Simulation summary

r2SCAN molecular dynamics gives a lattice F atom given an initial recoil energy in aluminum fluoride AlF3 (α-AlF3 structure, bonded to 2 Al, 176-atom cell at 0 K, kicked about 3° off [0001], 54° from pointing at a bonded neighbour, on a line that passes 0.8 Å from the F atom 4.1 Å ahead) (remark: not checked against measurements) an energy stored in the relaxed damage (after a recoil of 15.7 eV) of 5.45 eV and an energy stored in the relaxed damage (after a recoil of 17.2 eV) of 5.53 eV. r2SCAN meta-GGA predicts that a lattice O atom given an initial recoil energy in hafnium oxide HfO2 (monoclinic baddeleyite structure, axes a < b < c, β = 99°, bonded to 3 Hf, 192-atom cell at 0 K, kicked about 3° off [100], 34° from pointing at a bonded neighbour, on a line that passes 1.1 Å from the O atom 2.8 Å ahead, one trajectory after a recoil of 27.1 eV) (remark: not checked against measurements) has an energy stored in the relaxed damage of 4.92 eV. r2SCAN meta-GGA predicts that a lattice P atom given an initial recoil energy in gallium phosphide GaP in F-43m, #216 (bonded to 4 Ga, 144-atom cell at 0 K, kicked along [-0.08 -1 -0.75], 33° from pointing at a bonded neighbour, on a line that passes 0.6 Å from the P atom 3.8 Å ahead, one trajectory after a recoil of 20.6 eV) (remark: not checked against measurements) has an energy stored in the relaxed damage of 7.32 eV. r2SCAN meta-GGA gives a lattice Se atom given an initial recoil energy in tungsten selenide WSe2 (2H polytype, bonded to 3 W, 150-atom cell at 0 K, at r2SCAN+rVV10's lattice, kicked about 3° off the line of one of its bonds, away from that neighbour, 98° from pointing at a bonded neighbour, 133° from the c axis, on a line that passes 2.3 Å from the Se atom 3.0 Å ahead, one trajectory after a recoil of 10.9 eV) (remark: not checked against measurements) an energy stored in the relaxed damage of 6.85 eV. r2SCAN molecular dynamics gives a lattice W atom given an initial recoil energy in tungsten sulfide WS2 (2H polytype, bonded to 6 S, 150-atom cell at 0 K, at r2SCAN+rVV10's lattice, kicked about 3° off [0001], 48° from pointing at a bonded neighbour, on a line that passes 0.2 Å from the S atom 4.7 Å ahead) (remark: not checked against measurements; run without spin, though a magnetic state lies lower) an energy stored in the relaxed damage (after a recoil of 15.7 eV) of 8.28 eV.